Crystal; Space group; Theory; Result
Cs3SbF8; P63mc; r²SCAN shifted to the HSE06 gap; "photon energy at which the direct absorption coefficient reaches 1 μm⁻¹ 5.32 eV; calculated optical absorption onset relative to Eg 0.25 eV; photon energy at which the direct absorption coefficient reaches 10 μm⁻¹ 7.73 eV; optical absorption coefficient for vertical transitions at a wavelength of 589 nm 0.00 per μm; limiting efficiency of a 0.5-micrometre-thick solar cell based on the direct absorption spectrum 0.0 %"
TiGaGe; Cmcm; r²SCAN; "4s orbital population per Ge atom (occupied states) 1.4; band center ε_4s − EF of occupied Ge states -8.78 eV; 4p orbital population per Ge atom (occupied states) 2.8; band center ε_4p − EF of occupied Ge states -3.62 eV"
Ba6Lu2Mo3O18; R-3m; r²SCAN; energy separation ΔE to the next valence band 0.00 eV
Pd2TiIn; P4/mmm; r²SCAN; formation energy per atom -0.60 eV/atom
Ca2PtAl; R3m; r²SCAN+rVV10; "Vzz at the Al nucleus 4.37 ×10²¹ V/m²; ηQ(Al) 0.00; abs(CQ) for Al 15.5 MHz; highest-frequency Al NQR line 4.65 MHz"
TaV2W3; P4/mmm; r²SCAN; "unscreened plasma frequency 6.90 eV; Fermi-surface rms average of vF 5.83 ×10⁵ m/s; resistivity–mean free path product (ρλ) 6.86 ×10⁻¹⁶ Ω m²; minimum plasma frequency 5.93 eV; largest principal plasma frequency 7.34 eV; resistivity scaling figure of merit ρλ for the best axis 6.02 ×10⁻¹⁶ Ω m²"
NaCu3TiS4; P-43m; r²SCAN; "⟨V_Bader⟩(Na) 9.4 Å³; ⟨V_Bader⟩(Cu) 15.1 Å³; ⟨V_Bader⟩(Ti) 9.2 Å³; ⟨V_Bader⟩(S) 28.3 Å³"
Hf3GeN; Cmcm; r²SCAN; "CIELAB lightness 74; a* (CIELAB colour) 0.00; CIELAB yellow-blue coordinate b* 4; C* (CIELAB color) 4"
Li2PbRuF8; C2/m; r²SCAN; formation energy per atom -2.50 eV/atom
PtSeS; R-3m; r²SCAN+rVV10; "G-modulus 24.1 GPa; Young's modulus (Y) 61.1 GPa; Poisson ratio (ν) 0.27; crystal density 8.10 g/cm³; B 27.0 GPa; universal anisotropy index A^U 6.2"
Li4MnTaO6; C2; r²SCAN+U; "ΔE_hull 32 meV atom⁻¹; crystal density 5.40 g/cm³; formation energy per atom including spin-orbit coupling -2.549 eV/atom"
La2MgGeN; P4/mmm; r²SCAN; calculated VBM–CBM gap 0.00 eV
Au2Zn2Al; Cmc21; r²SCAN; "⟨V_Bader⟩(Au) 24.4 Å³; ⟨V_Bader⟩(Zn) 12.9 Å³; ⟨V_Bader⟩(Al) 7.3 Å³"
K3Cu2NiF9; P-3m1; HSE; calculated VBM–CBM gap 3.05 eV
PuOBr2; Immm; r²SCAN+rVV10; magnetization 0.42 T
zircon-type PaSiO4; -; HSE; calculated minimum vertical gap between the valence and conduction bands 2.73 eV